Calculated properties

| Formula | Case | Theory | Remark | ⁶⁷Zn quadrupole coupling constant (C_Q) [MHz] |
|---|---|---|---|---|
| amorphous InGaZnO4 (cooled at 270 K/ps) | Zn atom (bonded to 4 O; 3.58 Å from the defect) at interstitial H (charge -1; as H on metal; nearest metals Zn at 1.6 Å, In at 2.1 Å, Ga at 2.3 Å, Ga at 2.9 Å and Ga at 3.0 Å) | LAK on r2SCAN geometries | such values missed their lab check; a learned potential made the glass; usually not the lowest form at this charge | 19.5 |